DFT results

At the transition-state theory on r2SCAN+rVV10 level, the reaction O-H* + HfCpCl3 → O-HfCl3* + CpH (HfCpCl3 = trichloro(cyclopentadienyl)hafnium) at a full inhibitor layer of acetylacetone (enol) (bound by Hacac + OH* → C5H7O2* + H2O; 3.3 per nm²), less one molecule per cell, on a-HfO2 (6.7 OH/nm²) (1.19 nm² cell, gas at 10 Pa) (remark: not checked against measurements; one patch of a glass that a learned potential made; with estimated vibrations) shows a log10(A / s⁻¹) for the reaction from the adsorbed state at 250 °C of 12.0 and a log10 of the rate constant from the adsorbed state in s⁻¹ at 250 °C of 0.0.